Formula; Symmetry; Case; Functional; Remark; Result
zinc-blende AlP; F-43m; carbon atom occupying a phosphorus lattice site, defect charge -1, carrier-phonon scattering not included; r2SCAN + T-matrix and Boltzmann transport; "this method missed its lab check on dopants that give free carriers; the defect's scattering is probably a little low"; "threshold defect concentration (lowering the lattice thermal conductivity at 300 K by 10%) 1.6e+19 cm⁻³; threshold defect concentration (lowering the lattice thermal conductivity at 300 K by 50%) 3e+20 cm⁻³"
3C-SiC; F-43m; nickel atom occupying a silicon lattice site, defect charge +2, carrier-phonon scattering not included; r2SCAN + T-matrix and Boltzmann transport; "this method missed its lab check on dopants that give free carriers; the defect's scattering is probably a little low; may not be converged in the phonon mesh"; "threshold defect concentration (lowering the lattice thermal conductivity at 300 K by 10%) 4.8e+18 cm⁻³; threshold defect concentration (lowering the lattice thermal conductivity at 300 K by 50%) 9.7e+19 cm⁻³"
B1 MgO; -; silver atom occupying a magnesium lattice site, defect charge -1, carrier-phonon scattering not included; HSE06 (partly with r2SCAN force constants) + T-matrix and Boltzmann transport; "the same calculation in r2SCAN missed its lab check on dopants that give free carriers; the defect's scattering is probably a little low"; "threshold defect concentration (lowering the lattice thermal conductivity at 300 K by 10%) 2.4e+19 cm⁻³; threshold defect concentration (lowering the lattice thermal conductivity at 300 K by 50%) 3.8e+20 cm⁻³"
diamond cubic Si; Fd-3m; Mg on Si's site, charge -2, no free-carrier scattering; PBEsol (partly with r2SCAN force constants) + T-matrix and Boltzmann transport; the same calculation in r2SCAN missed its lab check on dopants that give free carriers; "threshold defect concentration (lowering the lattice thermal conductivity at 300 K by 10%) 5.6e+18 cm⁻³; threshold defect concentration (lowering the lattice thermal conductivity at 300 K by 50%) 1.2e+20 cm⁻³"
zinc-blende InP; -; niobium atom occupying an indium lattice site, charge-neutral, N↑ − N↓ = 2; HSE06 (partly with r2SCAN force constants) + T-matrix and Boltzmann transport; "the same calculation in r2SCAN missed its lab check; leaves out scattering by the defect's spin or reorientation; from a small supercell, whose images affect the defect strongly"; "threshold defect concentration (lowering the lattice thermal conductivity at 300 K by 10%) 1.4e+19 cm⁻³; threshold defect concentration (lowering the lattice thermal conductivity at 300 K by 50%) 2e+20 cm⁻³"
sapphire (Al2O3); -; lithium interstitial, charge state +1, free-carrier scattering neglected, directionally averaged; PBEsol (partly with r2SCAN force constants) + T-matrix and Boltzmann transport; "the same calculation in r2SCAN missed its lab check on dopants that give free carriers; the defect's scattering is probably a little low"; threshold defect concentration (lowering the lattice thermal conductivity at 300 K by 10%) 1.4e+20 cm⁻³
bixbyite In2O3; -; gold atom occupying an indium lattice site, In position of site symmetry S6, defect charge +2, electron-phonon scattering not included; PBEsol (partly with r2SCAN force constants) + T-matrix and Boltzmann transport; "the same calculation in r2SCAN missed its lab check on dopants that give free carriers; the defect's scattering is probably a little low"; threshold defect concentration (lowering the lattice thermal conductivity at 300 K by 10%) 1.1e+20 cm⁻³
wurtzite AlN; P63mc; H on N's site, charge +2, no free-carrier scattering, averaged over directions; HSE06 (partly with r2SCAN force constants) + T-matrix and Boltzmann transport; "the same calculation in r2SCAN missed its lab check on dopants that give free carriers; the defect's scattering is probably a little low"; "threshold defect concentration (lowering the lattice thermal conductivity at 300 K by 10%) 5.5e+18 cm⁻³; threshold defect concentration (lowering the lattice thermal conductivity at 300 K by 50%) 8.7e+19 cm⁻³"
ZnInGaO4; R3m; interstitial F, ordered model, charge -1, no free-carrier scattering, averaged over directions; HSE06 (partly with r2SCAN force constants) + T-matrix and Boltzmann transport; "the same calculation in r2SCAN missed its lab check on dopants that give free carriers; the defect's scattering is probably a little low; the real, disordered material conducts heat much less well"; threshold defect concentration (lowering the lattice thermal conductivity at 300 K by 10%) 5e+19 cm⁻³
cubic BAs; F-43m; interstitial O, neutral; HSE06 (partly with r2SCAN force constants) + T-matrix and Boltzmann transport; "the same calculation in r2SCAN missed its lab check; from a small supercell, whose images affect the defect strongly; rough, as an atom is too loosely held to be harmonic"; "threshold defect concentration (lowering the lattice thermal conductivity at 300 K by 10%) 8.5e+17 cm⁻³; threshold defect concentration (lowering the lattice thermal conductivity at 300 K by 50%) 9e+18 cm⁻³"
cubic BN; F-43m; titanium atom occupying a boron lattice site, defect charge +1, carrier-phonon scattering not included; HSE06 (partly with r2SCAN force constants) + T-matrix and Boltzmann transport; "the same calculation in r2SCAN missed its lab check on dopants that give free carriers; the defect's scattering is probably a little low; from a small supercell, whose images affect the defect strongly"; "threshold defect concentration (lowering the lattice thermal conductivity at 300 K by 10%) 2.7e+18 cm⁻³; threshold defect concentration (lowering the lattice thermal conductivity at 300 K by 50%) 5.1e+19 cm⁻³"
zinc-blende GaAs; F-43m; Pb on Ga's site, charge +1, no free-carrier scattering; PBEsol (partly with r2SCAN force constants) + T-matrix and Boltzmann transport; "the same calculation in r2SCAN missed its lab check on dopants that give free carriers; the defect's scattering is probably a little low; from a small supercell, whose images affect the defect strongly"; "threshold defect concentration (lowering the lattice thermal conductivity at 300 K by 10%) 6e+18 cm⁻³; threshold defect concentration (lowering the lattice thermal conductivity at 300 K by 50%) 1.7e+20 cm⁻³"
m-HfO2; -; vanadium atom occupying a hafnium lattice site, charge state +1, free-carrier scattering neglected, directionally averaged; r2SCAN + T-matrix and Boltzmann transport; "this method missed its lab check on dopants that give free carriers; the defect's scattering is probably a little low; the host's anharmonic force constants fit less well than usual"; "threshold defect concentration (lowering the lattice thermal conductivity at 300 K by 10%) 5e+19 cm⁻³; threshold defect concentration (lowering the lattice thermal conductivity at 300 K by 50%) 7.5e+20 cm⁻³"
C; Fd-3m; Gd on C's site, charge -1, no free-carrier scattering; r2SCAN + T-matrix and Boltzmann transport; this method missed its lab check on dopants that give free carriers; "threshold defect concentration (lowering the lattice thermal conductivity at 300 K by 10%) 7e+17 cm⁻³; threshold defect concentration (lowering the lattice thermal conductivity at 300 K by 50%) 1.3e+19 cm⁻³"
zinc-blende GaP; F-43m; Ge on P's site, charge -1, no free-carrier scattering; PBEsol (partly with r2SCAN force constants) + T-matrix and Boltzmann transport; "the same calculation in r2SCAN missed its lab check on dopants that give free carriers; the defect's scattering is probably a little low"; "threshold defect concentration (lowering the lattice thermal conductivity at 300 K by 10%) 6.9e+18 cm⁻³; threshold defect concentration (lowering the lattice thermal conductivity at 300 K by 50%) 1.4e+20 cm⁻³"
zinc-blende GaSb; -; magnesium atom occupying a gallium lattice site, defect charge -1, carrier-phonon scattering not included; HSE06 (partly with r2SCAN force constants) + T-matrix and Boltzmann transport; "the same calculation in r2SCAN missed its lab check on dopants that give free carriers; the defect's scattering is probably a little low"; "threshold defect concentration (lowering the lattice thermal conductivity at 300 K by 10%) 1.3e+19 cm⁻³; threshold defect concentration (lowering the lattice thermal conductivity at 300 K by 50%) 1.9e+20 cm⁻³"
diamond-cubic Ge; -; substitutional molybdenum atom, charge-neutral, N↑ − N↓ = 2; HSE06 (partly with r2SCAN force constants) + T-matrix and Boltzmann transport; "the same calculation in r2SCAN missed its lab check; leaves out scattering by the defect's spin or reorientation; from a small supercell, whose images affect the defect strongly"; "threshold defect concentration (lowering the lattice thermal conductivity at 300 K by 10%) 1.1e+19 cm⁻³; threshold defect concentration (lowering the lattice thermal conductivity at 300 K by 50%) 2.6e+20 cm⁻³"
B3 AlAs; -; molybdenum atom occupying an aluminum lattice site, q = +1, 2S = 2, no scattering by free electrons or holes; r2SCAN + T-matrix and Boltzmann transport; "this method missed its lab check on dopants that give free carriers; the defect's scattering is probably a little low; leaves out scattering by the defect's spin or reorientation"; "threshold defect concentration (lowering the lattice thermal conductivity at 300 K by 10%) 4.1e+18 cm⁻³; threshold defect concentration (lowering the lattice thermal conductivity at 300 K by 50%) 5.8e+19 cm⁻³"
zinc-blende GeSi; -; hydrogen interstitial, ordered host, defect in charge state +1, excluding free-carrier scattering; PBEsol (partly with r2SCAN force constants) + T-matrix and Boltzmann transport; "the same calculation in r2SCAN missed its lab check on dopants that give free carriers; the real, disordered material conducts heat much less well; rough, as an atom is too loosely held to be harmonic"; "threshold defect concentration (lowering the lattice thermal conductivity at 300 K by 10%) 6.8e+18 cm⁻³; threshold defect concentration (lowering the lattice thermal conductivity at 300 K by 50%) 2.2e+20 cm⁻³"